Simulation summary

AlB2N3 (Imm2, No. 44), -0.5% [010] uniaxial strain by PET-OMAD-S (machine-learned potential) => volume 7.2 Å³ per atom
BAl2N3 (Cmc21) by r2SCAN-L => volume 8.7 Å³ per atom
WCo3Si4 (R3) by PET-OMat-S (machine-learned potential) => volume 12.2 Å³ per atom
HfZr2SeS5 (Cm, No. 8) by rVV10 => volume 23.5 Å³ per atom
Y3PdHg2 (P-3m1) by PET-OMAD-S (machine-learned potential) => volume 23.2 Å³ per atom
GaAlBP3 (P3m1, No. 156) by DFT (LDA) => volume 17.1 Å³ per atom
Ta3VWCr (Imm2) by DFT-PBEsol => volume 15.5 Å³ per atom
BaPdAgGa (R3m, No. 160) by MACE-MPA-0 (machine-learned potential) => volume 25.9 Å³ per atom